Calculated properties

crystal, symmetry, method, remark, result
tetragonal Cu2 S2 Sr1(100) slab, I4_1/amd, DFT-r2SCAN, may be polar, surface energy per unit area 0.61 J m⁻²
tetragonal Ga1 Mn2 Ta1, P4/mmm, DFT-r2SCAN, -, V/N 14.4 Å^3/atom
ScNbF7, Imm2, r²SCAN+rVV10, -, E_form -3.72 eV/atom
orthorhombic Ba2 O5 Rh1(001) slab, Pnma, DFT-r2SCAN, -, IP 4.01 eV